Calculated properties

With r2SCAN meta-GGA, we obtain for Ag3As in Pmmn a bulk modulus B0 of 93 GPa.

With HSE06 hybrid DFT, we obtain for BiTeOF7 in P2_1 a cell volume per atom of 20.6 A^3/atom.

Calculations on the La4Ga6O15(100) surface in Ima2 with r²SCAN+rVV10 yield a CBM depth below vacuum (semi-local functional) of 2.76 eV and a depth of the valence band maximum below the vacuum level in semilocal DFT of 6.45 eV.

With r2SCAN meta-GGA, we obtain for Ba4CoNb3O12 in R-3m (remark: the magnetic order is undecided) a net spin moment of 0.02 μ_B/atom.